Calculated properties

With DD-PBE0 on HSE06 geometries, we obtain for a C-on-O substitution paired with an As-on-Si substitution in quartz (silica) (#154) (charge 0, spin 1/2, about C1 symmetry, nucleus: O with 1 Si at 1.61 Å and 1 As at 1.79 Å, 2.67 Å from the atom with the most spin) an isotropic part of the ¹⁷O hyperfine tensor of -12.9 MHz, a ¹⁷O dipolar hyperfine coupling T (A∥ = a_iso + 2T) of -2.98 MHz, a ¹⁷O quadrupole coupling constant of -6.34 MHz and a site spin magnetisation (Voronoi-cell integration) of 0.016 electrons.

Calculations on the O vacancy paired with a Ge-on-Al substitution in corundum (aluminum oxide) (charge -2, spin 1/2, about C1 symmetry, nucleus: O with 3 Al at 1.76 to 1.83 Å, 2.64 Å from the atom with the most spin) with HSE06 yield an isotropic part of the ¹⁷O hyperfine tensor of -55.3 MHz, a ¹⁷O dipolar hyperfine coupling T (A∥ = a_iso + 2T) of -7.94 MHz, a ¹⁷O quadrupole coupling constant of 2.82 MHz, a η_EFG of 0.68, a site spin magnetisation (Voronoi-cell integration) of 0.063 electrons and a spin-up minus spin-down s occupation in the atom's PAW sphere of 0.006 electrons.

Calculations on a Mn-on-Hf substitution in m-hafnia (charge -1, spin 2, about C1 symmetry, nucleus: O with 2 Hf at 1.99 to 2.06 Å and 1 Mn at 2.15 Å, 2.15 Å from the atom with the most spin) with r2SCAN on HSE06 geometries (remark: in a test radical the isotropic part was over 25% off the all-electron value) yield an isotropic part of the ¹⁷O hyperfine tensor of -15.5 MHz and a ¹⁷O dipolar hyperfine coupling T (A∥ = a_iso + 2T) of -2.07 MHz.